Simulation summary

Formula & Symmetry & Method & Result \\
\hline
Mg$_{5}$Zn$_{6}$ & #65 & r2SCAN meta-GGA & atomic volume 17.4 Å³ per atom \\
titanium diantimonide & #62 & r2SCAN meta-GGA & CIELAB lightness L* 80; a* coordinate in CIELAB color space 0.00; CIELAB yellow-blue coordinate b* -1; colour coordinate C* (CIELAB) 1 \\
TaVWMo$_{3}$ & #11 & r2SCAN meta-GGA & Ta 5d partial density of states at the Fermi level per eV per Ta atom 0.40; V 3d partial density of states at the Fermi level per eV per V atom 0.66; W 5d partial density of states at the Fermi level per eV per W atom 0.29; Mo 4d partial density of states at the Fermi level per eV per Mo atom 0.35 \\
Y$_{4}$Rh$_{5}$In & #123 & r2SCAN meta-GGA & reflectance trough wavelength 460 nm; reflectance R(λ$_{dip}$) 32 % \\
CsKSiSe$_{3}$ & #12 & r2SCAN+rVV10 & absolute value of the nuclear quadrupole coupling constant of potassium 1.23 MHz; highest ν$_{NQR}$(K) 0.669 MHz; electric field gradient V$_{zz}$ at Si -3.20 ×10²¹ V/m²; asymmetry parameter of the electric field gradient at Si 0.73 \\
SrGeP$_{2}$ & #15 & r2SCAN meta-GGA & hole effective mass along a* 1.2 m_0; m*$_{h}$,b 1.4 m_0; hole effective mass along [001] 3.3 m_0 \\
Ca$_{3}$MgIn$_{12}$ & #123 & r2SCAN meta-GGA & bulk modulus 42 GPa \\
MgPt$_{5}$Sb & #123 & r2SCAN meta-GGA & nearest-neighbour bond length d(Pt–Sb) 2.69 Å; nearest-neighbour bond length d(Mg–Pt) 2.79 Å; smallest platinum–platinum separation d$_{min}$ 2.79 Å \\
NiRhZn$_{4}$ & #12 & r2SCAN meta-GGA & electric field gradient V$_{zz}$ at Ni -2.67 ×10²¹ V/m²; asymmetry parameter of the electric field gradient at Ni 0.62; absolute value of the nuclear quadrupole coupling constant of nickel 10.5 MHz; highest ν$_{NQR}$(Ni) 5.56 MHz; electric field gradient V$_{zz}$ at Rh -4.78 ×10²¹ V/m²; asymmetry parameter of the electric field gradient at Rh 0.47 \\
K2S2O7 & C2/c & r2SCAN meta-GGA & electron effective mass 0.59 m_0 \\
Cs$_{2}$RbMn$_{2}$Cl$_{7}$ & #139 & HSE06 hybrid DFT & calculated bandgap 5.46 eV \\
Fe$_{2}$PtO & #5 & r2SCAN meta-GGA & shear elastic modulus 44.9 GPa; elastic modulus (E) 122 GPa; Poisson's coefficient ν 0.36; theoretical density 9.85 g/cm³; K 133 GPa; Ranganathan–Ostoja-Starzewski anisotropy index 0.82 \\
NaPbB5O9 & P21/c & r2SCAN meta-GGA & single-crystal elastic constant C11 183 GPa; single-crystal elastic constant C12 18.1 GPa; single-crystal elastic constant C13 14.7 GPa; single-crystal elastic constant C22 41.7 GPa; single-crystal elastic constant C23 18.6 GPa; single-crystal elastic constant C33 48.2 GPa \\
HgPuV2O8 & C2/m & HSE06 hybrid DFT & calculated bandgap 3.11 eV \\
PdPtBr$_{6}$ & #162 & r2SCAN+rVV10 & magnitude of the spin contribution to the palladium magnetic moment in the presence of SOC 1.05 Bohr magnetons \\
BiNi$_{4}$O$_{8}$ & #148 & r2SCAN+U & ⟨V$_{Bader}$⟩(Bi) 14.1 Å³; ⟨V$_{Bader}$⟩(Ni) 7.7 Å³; ⟨V$_{Bader}$⟩(O) 12.9 Å³ \\
AuGaO$_{2}$ & #166 & r2SCAN meta-GGA & 2p orbital population per O atom (occupied states) 4.9; oxygen 2p band centre (filled states only, valence band top at zero) -5.21 eV \\
Rb2Hf3OF12 & R-3m & r2SCAN meta-GGA & ⟨q$_{Bader}$⟩(Rb) 0.93 e; ⟨q$_{Bader}$⟩(Hf) 2.90 e; ⟨q$_{Bader}$⟩(O) -1.30 e; ⟨q$_{Bader}$⟩(F) -0.77 e \\
CsSrBr3 & Pnma & r2SCAN+rVV10 & formation energy from the elements -2.28 eV per atom \\
MgAu$_{6}$In & #38 & r2SCAN meta-GGA & mean imaginary part of the interband dielectric function from 800 to 2500 nm 38 \\
C$_{13}$H$_{15}$AlN$_{2}$ & #2 & r2SCAN meta-GGA & r2SCAN E$_{g}$ w/o SOC 2.09 eV \\
Ca$_{2}$GeS$_{4}$ & #4 & r2SCAN meta-GGA & electron effective mass along b 0.67 m_0; effective mass m$_{n}$* for electrons 6° away from the c axis 0.85 m_0; electron mass in a direction 6° away from the perpendicular to the b–c plane 2.4 m_0 \\
Cs$_{4}$Rb$_{3}$KH$_{8}$ & #166 & r2SCAN+rVV10 & energy above the convex hull 12 meV atom⁻¹; cohesion energy 1.86 eV per atom; theoretical density 3.09 g/cm³ \\
TlFePaO$_{5}$ & #2 & r2SCAN+U & T$_{ord}$ (mean field) 372 K; Curie–Weiss temperature 155 K; spin wave (SW) bandwidth W$_{SW}$ 84 meV; fastest spin-wave speed 20 km s⁻¹; lowest spin-wave speed c$_{min}$ 1.2 km s⁻¹ \\
Ba2Cu3Ge5 & Ibam & r2SCAN meta-GGA & 4p orbital population per Ge atom (occupied states) 3.2; normalized first moment of the occupied Ge 4p projected density of states about E$_{F}$ -2.97 eV \\
Y$_{2}$CrAlC & #123 & r2SCAN meta-GGA & ⟨V$_{Bader}$⟩(Y) 16.1 Å³; ⟨V$_{Bader}$⟩(Cr) 17.6 Å³; ⟨V$_{Bader}$⟩(Al) 31.8 Å³; ⟨V$_{Bader}$⟩(C) 15.7 Å³ \\
Gd$_{3}$AlO$_{6}$ & #36 & r2SCAN meta-GGA & Curie–Weiss temperature -19 K \\
SrPtPuO$_{6}$ & #163 & r2SCAN meta-GGA & electric field gradient V$_{zz}$ at Sr -6.42 ×10²¹ V/m²; asymmetry parameter of the electric field gradient at Sr 0.17; absolute value of the nuclear quadrupole coupling constant of strontium 47.4 MHz; highest ν$_{NQR}$(Sr) 7.88 MHz; electric field gradient V$_{zz}$ at O 10.8 ×10²¹ V/m²; asymmetry parameter of the electric field gradient at O 0.61 \\
Li$_{2}$NiP$_{2}$ & #127 & r2SCAN meta-GGA & ρλ along the worst axis 26.1 ×10⁻¹⁶ Ω m² \\
CoCu & #164 & r2SCAN meta-GGA & 3d orbital population per Co atom (occupied states) 7.8; normalized first moment of the occupied Co 3d projected density of states about E$_{F}$ -2.77 eV; 3d orbital population per Cu atom (occupied states) 9.8; normalized first moment of the occupied Cu 3d projected density of states about E$_{F}$ -3.09 eV \\
TaNSe & #166 & r2SCAN+rVV10 & band-gap shift per unit pressure -17.8 meV/GPa; calculated V(dE_g/dV) 0.81 eV; calculated slope of the minimum direct gap vs. ln(V/V$_{0}$) 0.18 eV; K 45.4 GPa \\
Na$_{2}$NiIO$_{6}$ & #12 & r2SCAN meta-GGA & Ni local moment 1.86 Bohr magnetons \\